First-principles data

crystal; case; functional; remark; result
Si–O bond cleavage in Si(OSiH3)2(OH)-OSiH3 (SiO2 cluster model) by HF2⁻ and NH4⁺ in aqueous solution; 3 additional explicit water molecules, 1 M preassociated etchant, associative pathway; PBE0-D3(BJ)/SMD//B3LYP-D4; this method missed its lab check; "Gibbs free energy barrier at 25 °C (largest rise from the reactants or any preceding minimum) 61.2 kJ/mol; log10(k_Eyring/s⁻¹) per bond at 25 °C with 1 mol/L pre-associated etchant 2.1"
aqueous cleavage of the Si-Si bond of Si(SiH3)(CH3)(OH)-SiH3 (a cluster model of silicon with carbon) by F⁻; 3 extra explicit H2O, [etchant] = 1 M, associative pathway; r2SCAN-D4/SMD//B3LYP-D4; this method missed its lab check; "Gibbs free energy barrier at 25 °C (largest rise from the reactants or any preceding minimum) 64.9 kJ/mol; log10 of the reaction rate per bond in 1/s from the Eyring equation at 25 °C with 1 M etchant 1.4"